At the r²SCAN+rVV10 level, a polar Pca2_1 Hf0.5Zr0.5O2(111) slab between the (0001) faces of two ruthenium electrodes shorted together (6 cation planes thick, ordered alloy, hcp Ru strained to fit the film, abrupt single-domain model, polarization counted from cubic fluorite, with Nb in place of all the outermost cations and 1/2 O added for each outermost cation at its top interface, polarized away from the top interface) (remark: the same calculation in HSE06 missed its lab check) shows an electron barrier (interface that the polarization points away from) of 1.38 eV, an electron barrier (interface that the polarization points toward) of 2.03 eV, a hole barrier (interface that the polarization points away from) of 3.19 eV and a hole barrier (interface that the polarization points toward) of 2.53 eV.
According to HSE06 hybrid DFT, a Mo substitutional on Al in α-Al2O3 [R-3c] (ground-state structure at each charge state q) (remark: the supercell may bias an open shell's anisotropy; not checked against measurements) has a lowest principal value of the elastic dipole (positive if it expands the crystal) (charge -1, Fermi level at the valence band top) of 8.8 eV, a middle principal value of the elastic dipole (positive if it expands the crystal) (charge -1, Fermi level at the valence band top) of 22.3 eV and a highest principal value of the elastic dipole (positive if it expands the crystal) (charge -1, Fermi level at the valence band top) of 22.3 eV.
At the r2SCAN meta-GGA level, Ta at the Σ11 (113)[1-10] symmetric tilt grain boundary of fcc Ir (most open Ir substitutional site, solute coverage 1/0.86 nm⁻²) (remark: this method missed its lab check) shows a segregation energy from a substitutional site in bulk Ir (negative if bound) of -0.07 eV.
According to RPBE//rev-vdW-DF2, the reaction Ir(CH2CHCH2)(CO)3* → Ir(CO)3* + CH2CHCH2* on Si-terminated IrSi(011) (axes b < a < c) (remark: this method puts whole depositions too far uphill) has a reaction energy (each species adsorbed separately) of -1.10 eV.
At the r2SCAN meta-GGA level, non-polar orthorhombic (Pbcn) Hf0.5Zr0.5O2 (clamped to the polar phase's (001) plane at -1% biaxial strain, in its own lowest orientation, one quasi-random Hf16Zr16O64 cell) (remark: not checked against measurements) shows a shortest edge of the pseudocubic cell of 5.000 Å, a middle edge of the pseudocubic cell of 5.214 Å and a longest edge of the pseudocubic cell of 5.694 Å.
At the r²SCAN molecular dynamics level, the silicon recoil atom in Si3N4 (β-Si3N4 lattice, 182 atoms, T = 0 K, one run, 39.1 eV primary knock-on atom with 4 bonds to N, launched about 3° from directly away from one bond partner, at 68° to the vector to a bonded neighbour and 87° to c, aimed to miss the N atom 4.8 Å ahead by 1.4 Å) shows a kinetic energy of the struck atom (at 3.43 fs) of 36.43 eV, a kinetic energy of the struck atom (at 4.82 fs) of 35.11 eV, a kinetic energy of the struck atom (at 7.68 fs) of 32.88 eV, a kinetic energy of the struck atom (at 11.39 fs) of 29.64 eV, a kinetic energy of the struck atom (at 16.1 fs) of 25.04 eV and a kinetic energy of the struck atom (at 24.9 fs) of 17.08 eV.
At the ωB97M-V/C-PCM//B3LYP-D4 with no outer waters and a literature proton hydration energy level, the uptake of one H2O molecule by [Si(C2H3O2)2(OH)2](aq) yielding [Si(C2H3O2)2(OH)3]⁻(aq) plus H⁺(aq) (ligand, in any protonation state: acetate) (remark: the same calculation in ωB97M-V/SMD missed its lab check) shows a pKa at 25 °C of 2.3.
According to detailed balance with unit sticking on optB88-vdW//rev-vdW-DF2, HCHO/NiSi2(111) (Si-terminated) (remark: the same calculation in rev-vdW-DF2 missed its lab check on binding energies) has a log10 of the desorption rate constant in s⁻¹ (200 °C) of 1.8, a log10 of the desorption rate constant in s⁻¹ (300 °C) of 4.5 and a log10 of the desorption rate constant in s⁻¹ (400 °C) of 6.3.
At the B2GP-PLYP-D3(BJ)//ωB97X-D3(BJ) level, the process BH3(g) + e⁻ → BH2(g) + H⁺(g) + 2e⁻ (remark: not checked against measurements) shows a thermochemical threshold energy at 0 K of 17.98 eV.
At the r2SCAN meta-GGA level, a Si substitutional on Ga adjacent to a missing As atom in cubic GaAs (charge 0, atom: As with 1 Si at 2.46 Å and 3 Ga at 2.46 to 2.47 Å, 2.5 Å from the defect) (remark: the vacancy's electrons may be shared out unevenly) shows a Bader charge of As (ground state) of -0.73 e and a change in the Bader charge of As (from the perfect crystal) of -0.06 e.
At the RPBE ΔSCF on r²SCAN+rVV10 geometries level, a Si atom (bonded to 3 H and N, and to 3 Mo of the surface) of intact adsorbed SiH3(NiPr2) on clean Mo(110) (surface coverage 0.89 nm⁻²) (remark: its lab check passed, but had no case like this; at best metastable, as a reacted form is lower) shows a core-level Si 2p3/2 binding energy (from the Fermi level, calibrated to one measured line) of 100.39 eV.
At the B2GP-PLYP-D3(BJ)//ωB97X-D3(BJ) level, the gas-phase dissociation dmp → (CH3)2NCH2CHCH2 + H (parent molecule: 3-dimethylaminopropyl radical) (remark: not checked against measurements) shows a bond dissociation energy at 0 K of 1.37 eV.
According to PBEsol on r²SCAN+rVV10 geometries, an anatase TiO2 supercell of 8 formula units with 1 Be and 2 Ta substituting for Ti (most stable of the configurations tested, unstressed, P1 space group, axes in the ideal anatase setting with a ≤ b) (remark: not checked against measurements) has a mean Born effective charge of Ta along a of 6.26 e, a mean Born effective charge of Ta along b of 6.79 e, a mean Born effective charge of Ta along c of 6.79 e, a mean Born effective charge of Ti along a of 6.39 e, a mean Born effective charge of Ti along b of 6.55 e and a mean Born effective charge of Ti along c of 5.27 e.
According to r²SCAN+rVV10, the etch step (*Ge)2SiCl2 + HCl(g) → (*Ge)SiCl3 + *GeH (HCl breaking the Si-Ge back bond; once the site has reacted with 1 HCl) on (2×1) Si0.5Ge0.5(100) with one chlorine atom chemisorbed on each atom of the surface dimers (Si site with initial bond lengths Si-Cl 2.05, 2.07 Å and Si-Ge 2.40, 2.41 Å, breaking the 2.41 Å bond, 1.22 nm² cell) (remark: includes the strain of a crowded layer; one random arrangement of the alloy; other bonds change too) has a change in the cell's outward dipole (with the products adsorbed, from the surface before the step) of 0.10 e Å.
According to HSE06 hybrid DFT, a Sb substitutional on Mo in 2H-MoSe2 (remark: a charge may not be stable; this method missed its lab check) has a lowest stable charge of -2 e.
At the r²SCAN+rVV10 with spin–orbit coupling level, O_Bi in free-standing monolayer BiOCl (remark: the same atoms are lower as another defect; such values missed their lab check) shows a transition level above valence band (+2/0) of -0.14 eV, a transition level below conduction band (+2/0) of 2.99 eV and a transition level relative to the vacuum level (+2/0) of -7.88 eV.